Relaxed structures from a DFT study of Li on Ga's site next to Sn on Ga's site in GaN (P63mc)

They can include metastable forms, forms that only their symmetry keeps from distorting, and reference structures, such as a clean host or a free molecule. Many lattices were held, and may come from another functional. Learned potentials proposed many of the starting structures, and made any amorphous part.

A supercell with the defect (76 Ga, 1 Li, 78 N and 1 Sn atoms, net moment 1 μB), relaxed in HSE06:
156
Lattice="11.1438 -2.7574 5.1846 -1.592 -8.2721 10.3692 6.3679 -5.5148 -10.3692" pbc="T T T"
N 7.96 -6.435 -8.419
Ga 6.363 -7.35 -7.786
N 9.543 -7.356 -5.822
N 12.715 -7.357 -5.828
N 6.364 -7.343 -5.835
N 4.773 -4.596 -5.815
Ga 6.358 -9.195 -5.247
Ga 4.768 -6.438 -5.181
Ga 7.954 -6.438 -5.181
Ga 11.131 -6.434 -5.184
N 6.573 -9.073 -3.31
N 9.56 -9.193 -3.229
N 12.736 -9.19 -3.235
N 15.916 -9.189 -3.24
N 4.77 -6.426 -3.23
N 7.964 -6.426 -3.229
N 11.14 -6.435 -3.231
N 3.186 -3.681 -3.231
N 6.368 -3.677 -3.232
Ga 8.001 -10.153 -2.566
Ga 11.156 -10.116 -2.588
Ga 14.324 -10.115 -2.591
Ga 9.551 -7.354 -2.588
Ga 12.73 -7.354 -2.591
Ga 15.892 -7.365 -2.57
Ga 6.353 -7.295 -2.565
Ga 4.772 -4.593 -2.593
Ga 7.963 -4.583 -2.591
N 6.45 -12.915 -0.669
N 14.329 -10.102 -0.651
N 7.966 -10.115 -0.627
N 11.149 -10.11 -0.638
N 4.79 -9.991 -0.619
N 9.553 -7.353 -0.636
N 12.735 -7.351 -0.641
N 3.175 -7.322 -0.639
N 6.376 -7.325 -0.63
N 4.781 -4.592 -0.639
N 7.963 -4.589 -0.641
N 11.145 -4.596 -0.642
N 3.199 -1.849 -0.641
Sn 4.78 -11.907 -0.061
Ga 8.012 -11.951 0.01
Ga 11.164 -11.951 0.007
Ga 14.322 -11.942 0.036
Ga 3.179 -9.152 -0.015
Ga 6.381 -9.156 0.004
Ga 9.564 -9.188 0.007
Ga 12.742 -9.191 0.007
Ga 4.768 -6.426 0.004
Ga 7.97 -6.42 0.005
Ga 11.146 -6.431 0.001
Ga 14.323 -6.432 0.004
Ga 3.19 -3.684 -0.002
Ga 6.371 -3.674 -0.001
Ga 1.612 -0.961 -0.001
N 14.262 -11.895 1.924
N 9.537 -3.699 1.947
N 9.545 -14.707 1.954
N 4.773 -11.955 2.015
N 7.955 -11.95 1.958
N 11.126 -11.95 1.957
N 3.176 -9.185 1.958
N 6.378 -9.186 1.966
N 9.551 -9.191 1.956
N 12.725 -9.167 1.955
N 1.587 -6.432 1.951
N 4.774 -6.434 1.957
N 7.957 -6.438 1.956
N 11.138 -6.43 1.953
N 3.183 -3.678 1.951
N 6.363 -3.677 1.953
Ga 6.388 -12.882 2.619
Ga 9.556 -12.869 2.596
Li 15.772 -12.914 2.589
Ga 12.763 -12.846 2.574
Ga 4.774 -10.077 2.605
Ga 7.964 -10.107 2.598
Ga 11.15 -10.111 2.586
Ga 14.316 -10.131 2.582
Ga 9.552 -7.352 2.591
Ga 3.178 -7.348 2.591
Ga 6.368 -7.349 2.597
Ga 12.73 -7.346 2.592
Ga 1.592 -4.597 2.58
Ga 4.774 -4.596 2.591
Ga 7.952 -4.601 2.587
Ga 11.142 -4.591 2.58
Ga 3.186 -1.844 2.593
Ga 6.368 -1.835 2.584
N 14.251 -15.665 4.511
N 9.55 -12.869 4.55
N 12.738 -12.864 4.546
N 1.595 -10.113 4.543
N 7.961 -10.111 4.55
N 11.142 -10.108 4.544
N 3.187 -7.353 4.545
N 6.365 -7.356 4.549
N 9.55 -7.352 4.545
N 12.731 -7.341 4.548
N 1.596 -4.598 4.533
N 4.771 -4.597 4.545
N 7.944 -4.608 4.542
N 11.142 -4.589 4.543
N 6.371 -12.869 4.558
N 4.777 -10.109 4.551
Ga 12.688 -14.693 5.179
Ga 4.774 -11.947 5.186
Ga 7.964 -11.946 5.192
Ga 11.145 -11.945 5.18
Ga 3.182 -9.191 5.183
Ga 6.37 -9.192 5.188
Ga 9.554 -9.192 5.184
Ga 12.729 -9.182 5.18
Ga 1.594 -6.436 5.174
Ga 4.775 -6.435 5.184
Ga 7.955 -6.443 5.185
Ga 11.139 -6.435 5.183
Ga 3.18 -3.68 5.182
Ga 6.359 -3.679 5.182
Ga 9.53 -3.712 5.18
N 12.732 -14.706 7.133
N 7.963 -11.945 7.142
N 11.141 -11.948 7.136
N 3.19 -9.197 7.137
N 6.372 -9.193 7.137
N 9.553 -9.19 7.136
N 1.609 -6.445 7.13
N 4.781 -6.434 7.135
N 7.961 -6.434 7.135
N 11.139 -6.431 7.138
Ga 0.001 -7.369 7.716
Ga 9.553 -12.867 7.776
Ga 12.734 -12.863 7.775
Ga 1.602 -10.12 7.773
Ga 4.782 -10.111 7.776
Ga 7.965 -10.105 7.784
Ga 11.14 -10.108 7.781
Ga 3.198 -7.364 7.773
Ga 6.372 -7.354 7.777
Ga 9.547 -7.357 7.782
N 4.779 -10.112 9.728
N 7.963 -10.106 9.731
N 11.148 -10.11 9.73
N 3.206 -7.358 9.727
N 6.372 -7.354 9.717
N 9.549 -7.355 9.734
Ga 11.146 -11.95 10.363
Ga 7.964 -11.943 10.364
Ga 3.194 -9.196 10.37
Ga 6.37 -9.184 10.362
Ga 9.554 -9.19 10.42
N 11.161 -11.98 12.315
N 9.564 -9.264 12.333
N 6.356 -9.187 12.314
Ga 7.961 -10.112 12.894
